At the rev-vdW-DF2 level, the reaction AlCl3* → AlCl2* + Cl* on Al/Sc-terminated Al3Sc(111) precovered with 4.3 N(CH3)2 per nm² (1.16 nm² cell) (remark: this method missed its lab check on clean surfaces' barriers; the layer rearranges into a higher form than its reference, and a lower one may exist; the saddle has no imaginary mode on a rigid slab; the surface itself rearranges) shows an activation barrier from the adsorbed reactant of 0.31 eV.
According to LAK on r2SCAN geometries, a Zn atom (bonded to 5 O; 3.12 Å from the defect) at an O vacancy holding one H (charge +1; as H on metal; the missing O was bonded to 4 In; nearest metals In at 2.1 Å, In at 2.2 Å, In at 2.4 Å, In at 2.7 Å and Zn at 3.0 Å) in amorphous In-Ga-Zn oxide (In:Ga:Zn = 2:1:3) (remark: such values missed their lab check; a learned potential made the glass) has a quadrupole coupling C_Q of ⁶⁷Zn of 9.2 MHz.
At the optB86b-vdW level, a 5-layer stack of WSe2 in AbA BaB AcA CaC AcA stacking (sites lettered from the bottom, anions in capitals) (remark: not checked against measurements; sensitive to the choice of valence shells) shows an interlayer binding energy (per interface) of 25.28 meV/Å².
At the r2SCAN+rVV10 level, the reaction O-SiH2(NEt2)* + O3 → O-SiH2(NEtCHMe-OOOH)* (oxidant's insertion; following O-H* + SiH2(NEt2)2 → O-SiH2(NEt2)* + HNEt2; the grafted Si is bonded to one O of the surface) on α-cristobalite SiO2(101) terminated by 4.9 non-geminal single silanol groups per nm² (A = 1.63 nm² per surface cell) (remark: not checked against measurements; other bonds change too) shows a reaction energy (from the separated reactants to the product) of -2.19 eV.
At the r2SCAN+rVV10 on rev-vdW-DF2 geometries level, an ordered monolayer of the thiol C6H5F9S (R-SH → RS* + ½ H2, R = 1H,1H,2H,2H-perfluorohexyl) on adsorbate-free Ta(110) surface (molecular coverage 3.26 nm⁻², 1 per periodic cell) (remark: this kind of calculation missed its lab check; such changes were mostly too negative) shows a change in work function on coating of -0.20 eV.
According to ωB97M-V/SMD//B3LYP-D4, neutral Si–Ge bond hydrolysis in SiH2(GeH3)–GeH3 (SiGe cluster model) in water (no additional explicit H2O molecules, 1 mol/L etchant, direct route without an adduct) (remark: this method missed its lab check; ωB97M-V's barriers for Ge and SiGe are far above those from measured etch rates) has a Gibbs energy barrier at 25 °C (largest rise from the reactants or any minimum reached first) of 161.1 kJ/mol and a log10 of the Eyring rate per bond in s⁻¹ (25 °C, in pure water) of -15.4.
At the RPBE//r2SCAN+rVV10 level, the reaction N(surface) + 3/2 F2(g) → 3 F(surface) + 1/2 N2(g) on GaN(10-10) terminated by one F per top Ga and one H per top N, with 1.0 N/nm² substituted by 3 F apiece (surface area of 0.99 nm² per cell) (remark: not checked against measurements; a rebuilt layer, which a real surface needn't reach) shows a mean reaction energy (from zero up to this coverage) of -7.59 eV.
According to ωB97M-V/SMD//B3LYP-D4, the Si–Si bond-breaking reaction between NH3 and the silicon model molecule SiH3-SiH3 in H2O solution (3 additional explicit water molecules, 1 M etchant, direct pathway without adduct formation) (remark: this method missed its lab check; the change with temperature is unreliable; rough, as its top isn't a saddle) has a log10 of the Eyring rate per bond in s⁻¹ (80 °C, 1 mol/L of etchant) of -8.9.
At the PBE0-D3(BJ)/SMD//B3LYP-D4 level, aqueous-phase Si–Ge bond scission by HF + H3O⁺ in the SiGe model cluster SiH(GeH3)(OH)-GeH3 (associative mechanism, 3 additional explicit waters, preformed etchant complex at 1 mol/L) (remark: this method missed its lab check; ωB97M-V's barriers for Ge and SiGe are far above those from measured etch rates) shows a Gibbs energy barrier at 25 °C (largest rise from the reactants or any minimum reached first) of 97.8 kJ/mol and a log10 of the Eyring rate per bond in s⁻¹ (25 °C, 1 mol/L of preassociated etchant) of -4.3.
According to LAK on r2SCAN geometries, an In atom (bonded to 4 O; to 5 O without the defect; 3.03 Å from the defect) at interstitial H (charge -1; as a hydroxyl; nearest metals In at 2.8 Å, In at 2.8 Å, In at 3.0 Å, In at 3.0 Å and In at 3.2 Å) in In-Ga-O in the amorphous phase (In:Ga at. ratio 2:1) (remark: such values missed their lab check, which had only other elements; a learned potential made the glass; metals trap two of the electrons, and in HSE06 such forms are almost never as stable as charge +1; includes a lasting rearrangement of the glass) has a quadrupole coupling C_Q of ¹¹⁵In of 244 MHz.
At the r2SCAN-D4/SMD//B3LYP-D4 level, SiGe etching by aqueous OH⁻ plus N(CH3)4⁺ (cluster Ge(SiH3)2(OH)-SiH3, Ge-Si bond broken) (associative mechanism, 3 additional explicit waters, preformed etchant complex at 1 mol/L) (remark: this method missed its lab check; ωB97M-V's barriers for Ge and SiGe are far above those from measured etch rates) shows a Gibbs energy barrier at 25 °C (largest rise from the reactants or any minimum reached first) of 87.7 kJ/mol and a log10 of the Eyring rate per bond in s⁻¹ (25 °C, 1 mol/L of preassociated etchant) of -2.6.
According to HSE06 on r2SCAN geometries, a Zn atom (bonded to 4 O; 3.69 Å from the defect) (the higher in coupling of 2 such) at an O vacancy (charge 0; the missing O was bonded to 1 In and 3 Zn; nearest metals Zn at 1.5 Å, In at 1.9 Å, Zn at 2.3 Å, Zn at 2.5 Å and Zn at 3.7 Å) in a-InGaZnO (In:Ga:Zn = 2:1:2) (remark: such values missed their lab check; a learned potential made the glass) has a quadrupole coupling C_Q of ⁶⁷Zn of 12.2 MHz.